Relaxed structures from a DFT study of the reaction Al(C2H5)3* → Al(C2H5)2* + C2H5* on Al/Ir-terminated IrAl(110) precovered with 2.9 PF3 per nm²

They can include metastable forms and reference structures, such as a clean host or a free molecule. Learned potentials proposed many of the starting structures, and made any amorphous part.

A slab (Al32F9Ir32P3), relaxed in rev-vdW-DF2 with the first 32 atoms held:
76
Lattice="10.4141 0 0 -3.4714 9.8185 0 0 0 25" pbc="T T F"
Ir 0.868 1.227 6
Al 3.471 1.227 6
Ir 6.075 1.227 6
Al 8.678 1.227 6
Al 0 3.682 6
Ir 2.603 3.682 6
Al 5.207 3.682 6
Ir 7.81 3.682 6
Ir -0.868 6.136 6
Al 1.736 6.136 6
Ir 4.339 6.136 6
Al 6.943 6.136 6
Al -1.736 8.591 6
Ir 0.868 8.591 6
Al 3.471 8.591 6
Ir 6.075 8.591 6
Al 0 0 8.126
Ir 2.603 0 8.126
Al 5.207 0 8.126
Ir 7.81 0 8.126
Ir -0.868 2.455 8.126
Al 1.736 2.455 8.126
Ir 4.339 2.455 8.126
Al 6.943 2.455 8.126
Al -1.736 4.909 8.126
Ir 0.868 4.909 8.126
Al 3.471 4.909 8.126
Ir 6.075 4.909 8.126
Ir -2.603 7.364 8.126
Al 0 7.364 8.126
Ir 2.603 7.364 8.126
Al 5.207 7.364 8.126
Ir 0.822 1.261 10.232
Ir 6.027 1.258 10.232
Ir 7.857 3.65 10.232
Ir 2.651 3.652 10.232
Ir 4.343 6.134 10.196
Ir -0.912 6.171 10.232
Ir 0.864 8.594 10.196
Al 3.471 8.591 10.249
Ir 6.119 8.556 10.232
Al 3.456 1.213 10.273
Al 8.661 1.202 10.274
Al 0.017 3.705 10.277
Al 5.221 3.693 10.274
Al 1.735 6.136 10.25
Al 6.934 6.118 10.273
Al -1.73 8.608 10.274
Ir 2.592 0.002 12.279
Ir 0.891 4.942 12.267
Ir 6.08 4.899 12.279
Ir 2.604 7.365 12.271
Ir 4.313 9.781 12.263
Al 10.393 0.001 12.418
Al 6.951 2.435 12.417
Al 1.744 2.473 12.419
Al -1.721 4.923 12.419
Ir -0.866 2.457 12.504
Ir 4.341 2.452 12.503
Al 3.469 4.959 12.482
Al 5.165 7.346 12.487
Al 0.047 7.379 12.482
Ir 7.807 7.365 12.503
Al 1.733 9.773 12.488
P -0.819 2.526 14.674
P 4.391 2.503 14.672
P -2.578 7.425 14.672
F 0.568 2.449 15.43
F 5.784 2.49 15.422
F 9.034 3.797 15.43
F -3.015 8.747 15.423
F 3.701 1.355 15.501
F 8.839 1.433 15.515
F 3.765 3.726 15.45
F 6.951 6.418 15.498
F -1.224 7.199 15.454
